DFT results

1. C2/c Bi₂Se₃O₁₀(111̄)/Fm3̄m MgO(100): r²SCAN+rVV10 interface separation energy 0.560 J/m2, minimum distance across the interface d_min 2.04 Å, interface dipole barrier 0.585 eV
2. Pnma LaYO₃(100)/Fm3̄m Ba₂MgWO₆(110): r²SCAN+rVV10 interface separation energy 1.73 J/m2, minimum distance across the interface d_min 2.12 Å, interface dipole barrier 0.231 eV
3. La₃GaO₆ [Cmc2₁, No. 36]: r2SCAN bulk modulus K 124 GPa
4. I4/mmm ZrH₂(101)/I4̄2m Cu₂CdSiTe₄(103): r²SCAN+rVV10 minimum distance across the interface d_min 2.09 Å, interface dipole barrier -0.359 eV